DFT results

[r²SCAN] magnesium gallium oxide (Mg3Ga2O6) in R3m, (0001) biaxial strain, ε_∥ = -2.4%, ε_⊥ = 0: mean distance to the nearest neighbour = 1.915 Å, shortest distance from Mg to its first shell of neighbours = 1.911 Å, longest distance from Mg to its first shell of neighbours = 1.946 Å
[GGA-PBEsol] hafnium tin lead arsenide (Hf4SnPbAs6) in I-42m, (100) biaxial strain, ε_∥ = +1.6%, ε_⊥ = 0: mean distance to the nearest neighbour = 2.772 Å, shortest distance from Sn to its first shell of neighbours = 2.704 Å, longest distance from Sn to its first shell of neighbours = 3.030 Å
[r²SCAN] monoclinic Ba2BiSbO6, +3% [100] uniaxial strain, lateral dimensions fixed: mean distance to the nearest neighbour = 2.193 Å, shortest distance from O to its first shell of neighbours = 2.009 Å, longest distance from O to its first shell of neighbours = 2.025 Å
[HSE] YAsO3 in R3m, on the lattice of InAsO3: mean distance to the nearest neighbour = 1.843 Å, mean distance from the Y site to its 6 nearest neighbours = 2.206 Å
[r²SCAN] yttrium scandium oxide (YSc3O8) in Cm, (010) biaxial strain, ε_∥ = +1.6%, ε_⊥ = 0: mean distance to the nearest neighbour = 1.920 Å, shortest distance from Sc to its first shell of neighbours = 2.078 Å, longest distance from Sc to its first shell of neighbours = 2.334 Å
[GGA-PBEsol] Mg3Zn2Se2Te3 in R3m, (10-10) biaxial strain, ε_∥ = +3%, ε_⊥ = 0: mean distance to the nearest neighbour = 2.633 Å, shortest distance from Mg to its first shell of neighbours = 2.631 Å, longest distance from Mg to its first shell of neighbours = 2.867 Å
[r²SCAN] In5As2Sb3 in Imm2, (001) biaxial strain, ε_∥ = -4.5%, ε_⊥ = 0: mean distance to the nearest neighbour = 2.645 Å, shortest distance from In to its first shell of neighbours = 2.582 Å, longest distance from In to its first shell of neighbours = 2.756 Å
[r²SCAN] Ga4PAsSb2 in Pmm2, at the lattice parameters of In4PAsSb2: mean distance to the nearest neighbour = 2.700 Å, mean distance from the Ga site to its 4 nearest neighbours = 2.721 Å